Formula	Space group	Case	Functional	Remark	Result
Al2GaInCu4S8	Amm2	-	DFT-r2SCAN	-	distance from In to its farthest first-shell neighbor 2.467 Å
Co3Cu3Sn2	Pmmm	-	WC	-	computed band gap 0.00 eV
Rn	P63/mmc	-	r2SCAN+rVV10	-	volume per atom 62.6 A^3/atom
C22H10Cl4N2	P-1	at 2 GPa	r2SCAN+D3(BJ)	doubtful	mh* (harmonic average over directions) 1.669 m_e